DFT results

Compound  Symmetry  System  Method  Remark  Result  expt.
RuIr₅  #123  -  HSE06  -  electronic DOS in a window of about ±0.2 eV centered on the Fermi energy 0.670 states/eV per atom  -
Pb2SSe  I41/amd  (110) surface, 4.2 Å film  HSE06  -  electron affinity 2.9 eV  -
Pb₆STe₅  #2  neutral S-on-Te antisite defect (site 3 of 3), supercell size: 24 atoms, reference: pure elements  AM05  doubtful: it includes the strain energy of another functional's geometry  defect formation energy 0.0 eV  -
In4Al4N2As3P3  Cm  -  AM05  doubtful: it includes the strain energy of another functional's geometry  mixing enthalpy with respect to Amm2 In₂Al₂NAs₃ and Amm2 In₂Al₂NP₃ 6.479 meV atom⁻¹  -
Zn6S5Se  C2  -  PBEsol  -  calculated lowest direct bandgap 1.901 eV  -
TiAg₄(1 0 0)  #87  film 12.8 angstroms in thickness  vdW-DF-cx  -  calculated band gap Eg 0.0 eV  -
BeO  #176  -  HSE06  -  calculated band gap Eg 8.3 eV  BeO (P63mc): band gap 10.6 eV
CoNi₄  #87  -  MACE-MPA-0 (machine-learned potential)  -  atomic volume 11 Å3/atom  -